First-principles data

Q: What does transition-state theory on PBEsol with r2SCAN+rVV10's prefactor give for an isolated Cu adatom on Cu(100) with 0.25 ML of Ir substituted into the surface layer (remark: not checked against measurements; the adatom is partly embedded, or the surface buckles under it; the added element's arrangement is assumed)?
A: The k_hop per path along the easiest direction (T = 25 °C) is 24000 s⁻¹, the k_hop per path along the easiest direction (T = 100 °C) is 1.1e+06 s⁻¹, the k_hop per path along the easiest direction (T = 250 °C) is 8e+07 s⁻¹ and the k_hop per path along the easiest direction (T = 400 °C) is 8.9e+08 s⁻¹.

Task: estimate the transition-state theory on r2SCAN+rVV10 result for an individual copper atom adsorbed on the (0001) surface of ruthenium under an equibiaxial compressive strain of 3% (remark: not checked against measurements).
Answer: k_hop per path along the easiest direction (T = 25 °C) 3.1e+10 s⁻¹ and k_hop per path along the easiest direction (T = 100 °C) 7.1e+10 s⁻¹